- ZnSe (F-43m) with a substitutional bromine concentration of 1.4×10²¹ cm⁻³ (6.25% of the selenium sublattice), periodically doped with neutral impurities, r2SCAN cell parameters from before doping, excluding SOC: LAK on r²SCAN geometries (remark: the same calculation in HSE06 missed its lab check) calculated Δ(EC − EV) on doping for the host-like band edges -0.006 eV
- Ga-doped Si3Ge (P-4m2, 1.56% of Ge sites substituted, 1.9×10²⁰ cm⁻³), ordered alloy, periodically repeated neutral dopants, lattice constants fixed at the undoped r2SCAN values, no SOC: TASK on r²SCAN geometries (remark: the same calculation in HSE06 missed its lab check) calculated Δ(EC − EV) on doping for the host-like band edges -0.029 eV
- hafnium-doped rutile GeO2 (P42/mnm), 4.17% Ge-site substitution, 1.5×10²¹ cm⁻³, periodically doped with neutral impurities, r2SCAN cell parameters from before doping, excluding SOC: LAK on r²SCAN geometries (remark: the same calculation in HSE06 missed its lab check) calculated Δ(EC − EV) on doping for the host-like band edges 0.222 eV
- GaAs (F-43m) with B on 1.56% of the Ga sites (3.4×10²⁰ cm⁻³), periodic array of neutral dopants, at the undoped r2SCAN lattice, no spin-orbit coupling: LAK on r²SCAN geometries (remark: the same calculation in HSE06 missed its lab check) calculated Δ(EC − EV) on doping for the host-like band edges -0.078 eV
- Sb-doped 2H-MoSe2 (P63/mmc, 6.25% of Se sites substituted, 2.0×10²¹ cm⁻³), bulk layered structure, periodically repeated neutral impurities, r2SCAN+rVV10 lattice of the pure host, spin-orbit coupling not included: TASK on r²SCAN+rVV10 geometries (remark: the same calculation in HSE06 missed its lab check) calculated Δ(EC − EV) on doping for the host-like band edges -0.122 eV
- zirconium-doped rutile GeO2 (P42/mnm), 4.17% Ge-site substitution, 1.5×10²¹ cm⁻³, periodically doped with neutral impurities, r2SCAN cell parameters from before doping, excluding SOC: HSE06 on r²SCAN geometries (remark: this method missed its lab check) calculated Δ(EC − EV) on doping for the host-like band edges 0.235 eV
- 3C-SiC (F-43m) containing 1.5×10²¹ cm⁻³ of substitutional Se_C (3.12% of the C sublattice), periodically doped with neutral impurities, r2SCAN cell parameters from before doping, excluding SOC: r2SCAN (remark: the same calculation in HSE06 missed its lab check) calculated Δ(EC − EV) on doping for the host-like band edges -0.106 eV
- wz-CdS (P6_3mc) with Ga substituting on 6.25% of the Cd sites, 1.2×10²¹ cm⁻³, neutral dopants in a periodic supercell, lattice constants fixed at the undoped r2SCAN+rVV10 values, without SOC: TASK on r²SCAN geometries (remark: the same calculation in HSE06 missed its lab check) calculated Δ(EC − EV) on doping for the host-like band edges -0.338 eV
- Sn-doped AlP (F-43m, 7.6×10²⁰ cm⁻³, 3.12% of Al sites substituted), periodically doped with neutral impurities, r2SCAN cell parameters from before doping, excluding SOC: LAK on r²SCAN geometries (remark: the same calculation in HSE06 missed its lab check) calculated Δ(EC − EV) on doping for the host-like band edges -0.017 eV
- N-doped Si3Ge (P-4m2, 0.521% of Si sites substituted, 1.9×10²⁰ cm⁻³), ordered alloy, neutral dopants repeated periodically, site with 4 Si neighbors, r2SCAN lattice constants of the undoped host, site symmetry m (Cs), SOC neglected: TASK on r²SCAN geometries (remark: not checked against measurements; other states lie between the host-like edges) calculated Δ(EC − EV) on doping for the host-like band edges 0.010 eV
- Mg-doped InAlP2 (P-4m2, 3.12% of Al sites substituted, 3.4×10²⁰ cm⁻³), ordered alloy, periodically repeated neutral dopants, lattice constants fixed at the undoped r2SCAN values, no SOC: TASK on r²SCAN geometries (remark: the same calculation in HSE06 missed its lab check; the band edge that is followed isn't the host's outermost in this method) calculated Δ(EC − EV) on doping for the host-like band edges -0.014 eV
- InSb (F-43m) with S on 6.25% of the Sb sites (9.0×10²⁰ cm⁻³), periodic array of neutral dopants, at the undoped r2SCAN+rVV10 lattice, no spin-orbit coupling: HSE06 on r²SCAN geometries (remark: this method missed its lab check) calculated Δ(EC − EV) on doping for the host-like band edges -0.263 eV
- ZnSe (F-43m) with I on 1.56% of the Se sites (3.4×10²⁰ cm⁻³), periodic array of neutral dopants, at the undoped r2SCAN lattice, no spin-orbit coupling: r2SCAN (remark: the same calculation in HSE06 missed its lab check) calculated Δ(EC − EV) on doping for the host-like band edges 0.005 eV
- Cl-doped ZnSe (F-43m, 3.4×10²⁰ cm⁻³, 1.56% of Se sites substituted), periodically doped with neutral impurities, r2SCAN cell parameters from before doping, excluding SOC: r2SCAN (remark: the same calculation in HSE06 missed its lab check) calculated Δ(EC − EV) on doping for the host-like band edges -0.029 eV
- InSb (F-43m) with Si on 1.56% of the Sb sites (2.3×10²⁰ cm⁻³), periodic array of neutral dopants, at the undoped r2SCAN+rVV10 lattice, no spin-orbit coupling: LAK on r²SCAN geometries (remark: the same calculation in HSE06 missed its lab check) calculated Δ(EC − EV) on doping for the host-like band edges -0.003 eV
- R3m-phase InGaZnO4 doped on the In site at Te/(Te + In) = 11.1 at.% (1.4×10²¹ Te atoms/cm³), Ga and Zn ordered into separate layers, periodic C1h impurity centers in the neutral charge state, lattice vectors from r2SCAN before doping, SOC off: HSE06 on r²SCAN geometries (remark: this method missed its lab check; another form is close in energy, and other methods may prefer it) calculated Δ(EC − EV) on doping for the host-like band edges 0.135 eV
- cubic BN (F-43m) with Be on 6.25% of the B sites (5.3×10²¹ cm⁻³), periodic array of neutral dopants, at the undoped r2SCAN lattice, no spin-orbit coupling: HSE06 on r²SCAN geometries (remark: this method missed its lab check) calculated Δ(EC − EV) on doping for the host-like band edges -0.151 eV
- cubic BN (F-43m) with Se at 3.12% of the N positions and a dopant density of 2.7 × 10²¹ /cm³, periodically doped with neutral impurities, r2SCAN cell parameters from before doping, excluding SOC: HSE06 on r²SCAN geometries (remark: this method missed its lab check) calculated Δ(EC − EV) on doping for the host-like band edges -0.492 eV
- γ-InSe (R3m) with Br on 2% of the Se sites (3.4×10²⁰ cm⁻³), bulk layered crystal, periodic array of neutral dopants, site beside 3 In (in its layer's upper half, along z), at the undoped r2SCAN+rVV10 lattice, site symmetry 3m, no spin-orbit coupling: TASK on r²SCAN+rVV10 geometries (remark: the same calculation in HSE06 missed its lab check; another form is close in energy, and other methods may prefer it) calculated Δ(EC − EV) on doping for the host-like band edges -0.022 eV
- GaAlAs2 (P-4m2) with Be on 6.25% of the Ga sites (6.8×10²⁰ cm⁻³), ordered alloy, periodic array of neutral dopants, at the undoped r2SCAN lattice, no spin-orbit coupling: r2SCAN (remark: the same calculation in HSE06 missed its lab check) calculated Δ(EC − EV) on doping for the host-like band edges 0.023 eV
- Be-doped AlP (F-43m, 3.8×10²⁰ cm⁻³, 1.56% of Al sites substituted), periodically doped with neutral impurities, r2SCAN cell parameters from before doping, excluding SOC: TASK on r²SCAN geometries (remark: the same calculation in HSE06 missed its lab check) calculated Δ(EC − EV) on doping for the host-like band edges -0.029 eV
- CdS:Br (wurtzite, P6₃mc) with Br replacing 2.78% of the S atoms (5.5×10²⁰ cm⁻³), neutral dopants in a periodic supercell, lattice constants fixed at the undoped r2SCAN+rVV10 values, without SOC: TASK on r²SCAN geometries (remark: the same calculation in HSE06 missed its lab check) calculated Δ(EC − EV) on doping for the host-like band edges -0.054 eV
- 2H-WS2 (P63/mmc) with a substitutional Ge_S density of 7.7×10²⁰ cm⁻³ (2.08% of the S sublattice), no SOC, bulk layered, periodic neutral dopants at the undoped r2SCAN+rVV10 lattice constants, 3m site: TASK on r²SCAN+rVV10 geometries (remark: not checked against measurements; another form is close in energy, and other methods may prefer it; other states lie between the host-like edges) calculated Δ(EC − EV) on doping for the host-like band edges -0.060 eV
- InP (F-43m) with B on 1.56% of the In sites (3.1×10²⁰ cm⁻³), periodic array of neutral dopants, at the undoped r2SCAN+rVV10 lattice, no spin-orbit coupling: TASK on r²SCAN geometries (remark: the same calculation in HSE06 missed its lab check) calculated Δ(EC − EV) on doping for the host-like band edges -0.138 eV
- Te-doped 2H-MoSe2 (P63/mmc, 6.25% of Se sites substituted, 2.0×10²¹ cm⁻³), bulk layered structure, periodically repeated neutral impurities, r2SCAN+rVV10 lattice of the pure host, spin-orbit coupling not included: HSE06 on r²SCAN+rVV10 geometries (remark: this method missed its lab check) calculated Δ(EC − EV) on doping for the host-like band edges -0.065 eV
- cubic BN (F-43m) with Ge at 3.12% of the B positions and a dopant density of 2.7 × 10²¹ /cm³, periodically doped with neutral impurities, r2SCAN cell parameters from before doping, excluding SOC: HSE06 on r²SCAN geometries (remark: this method missed its lab check) calculated Δ(EC − EV) on doping for the host-like band edges -0.251 eV
- As-doped InSb (F-43m, 4.5×10²⁰ cm⁻³, 3.12% of Sb sites substituted), neutral dopants in a periodic supercell, lattice constants fixed at the undoped r2SCAN+rVV10 values, without SOC: LAK on r²SCAN geometries (remark: the same calculation in HSE06 missed its lab check) calculated Δ(EC − EV) on doping for the host-like band edges -0.063 eV
- AlN (P63mc) with Bi on 2.78% of the N sites (1.3×10²¹ cm⁻³), periodic array of neutral dopants, at the undoped r2SCAN lattice, no spin-orbit coupling: TASK on r²SCAN geometries (remark: the same calculation in HSE06 missed its lab check; other states lie between the host-like edges) calculated Δ(EC − EV) on doping for the host-like band edges 0.018 eV
- Ga-doped InAs (F-43m, 5.6×10²⁰ cm⁻³, 3.12% of In sites substituted), neutral dopants in a periodic supercell, lattice constants fixed at the undoped r2SCAN+rVV10 values, without SOC: r2SCAN (remark: the same calculation in HSE06 missed its lab check) calculated Δ(EC − EV) on doping for the host-like band edges -0.026 eV
- γ-InSe (R3m) with Si on 6.25% of the In sites (1.1×10²¹ cm⁻³), bulk layered crystal, periodic array of neutral dopants, site beside 3 Se and 1 In (in its layer's upper half, along z), at the undoped r2SCAN+rVV10 lattice, site symmetry 3m, no spin-orbit coupling: r²SCAN on r²SCAN+rVV10 geometries (remark: the same calculation in HSE06 missed its lab check; another form is close in energy, and other methods may prefer it) calculated Δ(EC − EV) on doping for the host-like band edges -0.255 eV